Simulation summary

PBEsol on r2SCAN geometries run on additional copper atom in the amorphous Si3N4 matrix, net charge +2, Fermi energy at midgap, cell average over ground-state sites (remark: not checked against measurements; a learned potential made the glass; the guest binds to a flaw of the glass in some cells) finished: insertion energy relative to bulk Cu = 2.70 eV, solution energy (atomic Cu reference) = -1.38 eV
optB88-vdW//rev-vdW-DF2 run on reaction NH3* + F* → NH2* + HF* on the Ru(0001) surface (remark: the same calculation in rev-vdW-DF2 missed its lab check; a lower minimum lies just before the saddle) finished: reaction barrier referenced to the separately adsorbed reactants = 0.85 eV
DD-r2SCAN run on monoclinic zirconia, rhenium incorporated on the zirconium sublattice, total spin moment of 3 μB in the 0 charge state and 2 μB in the -1 charge state (remark: such values missed their lab check) finished: vertical optical emission energy, conduction band to defect, charge 0 before capture = 0.16 eV, vertical optical transition energy for electron ionization at q = -1 = 1.78 eV
CCSD(T)//ωB97X-D3(BJ) run on gaseous HfCpH3, name: (cyclopentadienyl)trihydridohafnium (remark: not checked against measurements) finished: vertical IE = 9.81 eV, ionization energy (adiabatic, cation rearranged) = 8.01 eV, vertical electron affinity = 0.12 eV, adiabatic EA = 0.36 eV, vertical detachment energy of the anion = 0.55 eV